[Boltzmann equation in r2SCAN] rhombohedral Cu3 Se1 Te3 V1 in R3m: anisotropy factor κ_lat(max)/κ_lat(min) at room temperature from the BTE with the r2SCAN meta-GGA = 1.02, minimum principal component of κph(300 K) from the BTE at the r²SCAN level = 6.00 W/(m·K), mean fractional phonon linewidth ⟨Γ/ω⟩ at room temperature from r²SCAN = 1.1 %, directionally averaged lattice thermal conductivity κL at room temperature from the r2SCAN phonon BTE = 6.05 W/(m·K)
[r2SCAN] orthorhombic As1 Ga1 Y2 in Cmcm: ρph(300 K) along the best-conducting direction (r2SCAN, SOC-corrected where applicable) = 27.75 μΩ·cm